{"compound": "Y3InO6", "space_group": "R-3", "system": "point defect Si_In (site 2 of 2), 1 out of 4", "method": "r²SCAN", "unit-cell edge length a [angstrom]": 9.453, "unit cell dimension c [angstrom]": 10.98, "average distance from the dopant site to its 6 nearest neighbors [angstrom]": 1.860, "lattice volume change on a per-atom basis [%]": -2.160}
{"compound": "Zr2N2O", "space_group": "I4/mmm", "method": "HSE", "unit-cell edge length a [angstrom]": 3.998, "unit cell dimension c [angstrom]": 11.02, "ρ [g/cc]": 4.271, "mean nearest-neighbour (NN) spacing [angstrom]": 2.034, "average nearest-neighbor distance around Zr (CN = 5) [angstrom]": 2.113}
{"compound": "La2Pt3HfGe4", "space_group": "C222", "system": "point defect Sb_Ge (site 1 of 3), 1 out of 12", "method": "r²SCAN", "unit-cell edge length a [angstrom]": 6.136, "lattice constant b [angstrom]": 6.140, "unit cell dimension c [angstrom]": 10.89, "average distance from the dopant site to its 4 nearest neighbors [angstrom]": 2.620, "lattice volume change on a per-atom basis [%]": 1.408}
{"compound": "Rb2CaThSe4", "space_group": "P2/m", "method": "r²SCAN", "unit-cell edge length a [angstrom]": 7.495, "lattice constant b [angstrom]": 4.386, "unit cell dimension c [angstrom]": 8.330}
{"compound": "barium ferroniobate", "space_group": "P4/mmm", "system": "point defect Ti_Nb, 1 out of 4", "method": "GGA-PBEsol", "remark": "not the ground state", "unit-cell edge length a [angstrom]": 3.977, "unit cell dimension c [angstrom]": 8.068, "average distance from the dopant site to its 6 nearest neighbors [angstrom]": 1.977, "lattice volume change on a per-atom basis [%]": -2.026}
{"compound": "Pt6CuSb", "space_group": "Fm-3m", "system": "point defect In_Sb, 1 out of 4", "method": "r²SCAN", "unit-cell edge length a [angstrom]": 7.909, "average distance from the dopant site to its 12 nearest neighbors [angstrom]": 2.796, "lattice volume change on a per-atom basis [%]": -0.226}
{"compound": "BaAu3Ge", "space_group": "I4mm", "method": "r²SCAN", "unit-cell edge length a [angstrom]": 4.810, "unit cell dimension c [angstrom]": 10.14, "ρ [g/cc]": 11.33, "mean nearest-neighbour (NN) spacing [angstrom]": 2.739, "shortest interatomic distance [angstrom]": 2.549}
{"compound": "ordered PbS0.2Se0.4Te0.4", "space_group": "Cm", "system": "point defect Na_Pb (next to 2 S, 1 Se and 3 Te), 1 out of 15", "method": "r²SCAN", "unit-cell edge length a [angstrom]": 14.72, "lattice constant b [angstrom]": 4.393, "unit cell dimension c [angstrom]": 10.89}
{"compound": "TaSe4", "space_group": "P4/mcc", "method": "r²SCAN", "unit-cell edge length a [angstrom]": 5.968, "unit cell dimension c [angstrom]": 6.432, "ρ [g/cc]": 7.202, "mean nearest-neighbour (NN) spacing [angstrom]": 2.574, "shortest interatomic distance [angstrom]": 2.548}
{"compound": "kotulskite (palladium monotelluride)", "space_group": "P63/mmc", "system": "point defect P_Te, 1 out of 16", "method": "r²SCAN", "unit-cell edge length a [angstrom]": 4.146, "unit cell dimension c [angstrom]": 5.751, "average distance from the dopant site to its 6 nearest neighbors [angstrom]": 2.503, "lattice volume change on a per-atom basis [%]": -1.489}
{"compound": "MgGd3O", "space_group": "R-3m", "method": "GGA-PBEsol", "unit-cell edge length a [angstrom]": 6.803, "unit cell dimension c [angstrom]": 8.361}
{"compound": "silver bismuth ditelluride", "space_group": "R-3m", "system": "point defect I_Te, 1 out of 14", "method": "r²SCAN", "unit-cell edge length a [angstrom]": 4.413, "unit cell dimension c [angstrom]": 21.26, "average distance from the dopant site to its 6 nearest neighbors [angstrom]": 3.243, "lattice volume change on a per-atom basis [%]": 0.877}
{"compound": "Y3SnTe2", "space_group": "Immm", "system": "point defect I_Te, 25% I doping", "method": "r²SCAN", "unit-cell edge length a [angstrom]": 4.419, "lattice constant b [angstrom]": 6.179, "unit cell dimension c [angstrom]": 13.26, "average distance from the dopant site to its 6 nearest neighbors [angstrom]": 3.275, "lattice volume change on a per-atom basis [%]": 1.035}
{"compound": "LaNbPO", "space_group": "P4/nmm", "method": "r²SCAN", "unit-cell edge length a [angstrom]": 4.047, "unit cell dimension c [angstrom]": 9.263, "ρ [g/cc]": 6.102, "mean nearest-neighbour (NN) spacing [angstrom]": 2.469, "shortest interatomic distance [angstrom]": 2.369}
{"compound": "ordered Cd0.2Hg0.8S0.4Se0.6", "space_group": "I-4m2", "method": "r²SCAN", "unit-cell edge length a [angstrom]": 4.302, "unit cell dimension c [angstrom]": 30.34, "ρ [g/cc]": 7.191, "mean nearest-neighbour (NN) spacing [angstrom]": 2.622, "average nearest-neighbor distance around Cd (CN = 4) [angstrom]": 2.562}
{"compound": "Ga2AlB2As5", "space_group": "R3m", "method": "r²SCAN", "unit-cell edge length a [angstrom]": 3.765, "unit cell dimension c [angstrom]": 46.64}